Calculated properties

Task: estimate the r2SCAN result for zirconium trialuminide (I4/mmm, No. 139) (D0₂₃, shear on the (001) plane in the [010] direction, remaining stress components relaxed to zero) (remark: not checked against measurements).
Answer: engineering shear strain γ_m corresponding to the stress maximum 24.5 %

Task: estimate the rev-vdW-DF2 result for boron nitride (P6₃/mmc, No. 194) (layered hexagonal structure, (0001)[1-100] shear, other stresses relaxed) (remark: not checked against measurements).
Answer: engineering shear strain γ_m corresponding to the stress maximum 8.8 %

Task: estimate the r2SCAN result for BAs (F-43m) (in shear on (111) along [1-10], other stresses relaxed) (remark: not checked against measurements).
Answer: engineering shear strain γ_m corresponding to the stress maximum 31.5 %

Task: estimate the r2SCAN result for palladium monosilicide (Pnma, No. 62) (MnP structure with b < a < c, sheared on the (001) plane in the [010] direction, remaining stresses relaxed to zero) (remark: not checked against measurements; the structure may change to another form before the highest stress; in r2SCAN an instability sets in before the peak).
Answer: engineering shear strain γ_m corresponding to the stress maximum 26.6 %

Task: estimate the r2SCAN result for titanium dioxide (P4₂/mnm, No. 136) (rutile-type lattice, shear plane (001), shear direction [010], with relaxation of all other stresses) (remark: not checked against measurements; in r2SCAN an instability sets in before the peak).
Answer: engineering shear strain γ_m corresponding to the stress maximum 31.5 %

Q: What does rev-vdW-DF2 give for hafnium disulfide (P-3m1, No. 164) (1T polytype, shear on the (0001) plane along [1-100], all other stress components relaxed) (remark: not checked against measurements; the indices depend on the axes' setting, which may be turned 180° about c from the usual one)?
A: The engineering shear strain γ_m corresponding to the stress maximum is 8.8 %.

Task: estimate the PBEsol result for aluminum nitride (F-43m, No. 216) (shear plane (111), shear direction [-1-12], remaining stresses zero) (remark: not checked against measurements; in r2SCAN an instability sets in before the peak).
Answer: engineering shear strain γ_m corresponding to the stress maximum 35 %

Task: estimate the r2SCAN result for HfSi2 (Cmcm) (C49 structure, axes c < a < b, in shear on (010) along [001], other stresses relaxed) (remark: not checked against measurements).
Answer: engineering shear strain γ_m corresponding to the stress maximum 17.5 %

Task: estimate the RPBE result for dinickel silicide (Pnma, No. 62) (Co₂Si structure with b < a < c, sheared on the (010) plane in the [100] direction, remaining stresses relaxed to zero) (remark: not checked against measurements).
Answer: engineering shear strain γ_m corresponding to the stress maximum 17.5 %

Task: estimate the r2SCAN result for diplatinum silicide (I4/mmm, No. 139) (shear plane (011), shear direction [100], remaining stresses zero) (remark: not checked against measurements; the crystal gives way abruptly).
Answer: engineering shear strain γ_m corresponding to the stress maximum 8.3 %

Task: estimate the RPBE result for ruthenium (Fm-3m, No. 225) (shear plane (001), shear direction [100], remaining stresses zero) (remark: not checked against measurements; in r2SCAN an instability sets in before the peak).
Answer: engineering shear strain γ_m corresponding to the stress maximum 21 %

Q: What does RPBE give for Al3Sc (Pm-3m) (L12 structure, in shear on (110) along [001], other stresses relaxed) (remark: not checked against measurements; in r2SCAN an instability sets in before the peak)?
A: The engineering shear strain γ_m corresponding to the stress maximum is 35 %.